Computed values

Sn_5 on clean TiN(100), most stable three-dimensional or standing geometry
functional: r2SCAN+rVV10
shortest Sn-Sn distance within the cluster: 2.90 Å
shortest distance to a surface N atom: 2.74 Å
net Bader charge on the cluster: -0.69 e
net Hirshfeld spin moment on the cluster: 0.0 μB
adhesion energy against the free cluster frozen in this shape (positive if bound): 4.20 eV

a 2-atom Sn cluster on Si(111), with one H on each top Si atom, lowest flat-lying form
functional: r2SCAN+rVV10
shortest Sn-Sn distance within the cluster: 2.81 Å
shortest distance to a surface H atom: 1.98 Å
net Hirshfeld spin moment on the cluster: 0.0 μB
adhesion energy against the free cluster frozen in this shape (positive if bound): 0.62 eV

6-atom tin nucleus on the clean α-Al2O3(0001) surface, most favorable lying-down configuration
functional: r2SCAN+rVV10
remark: the flat form isn't level
shortest Sn-Sn distance within the cluster: 2.89 Å
shortest distance to a surface O atom: 2.23 Å
net Bader charge on the cluster: 0.63 e
net Hirshfeld spin moment on the cluster: 0.0 μB
adhesion energy against the free cluster frozen in this shape (positive if bound): 5.03 eV